BaLuO6Br (space group P312)
functional: r²SCAN
density: 5.745 g/cm³
mean distance to the nearest neighbour: 1.942 Å
lattice constant a: 5.422 Å
lattice constant c: 5.542 Å
mean distance from the Br site to its 6 nearest neighbours: 1.798 Å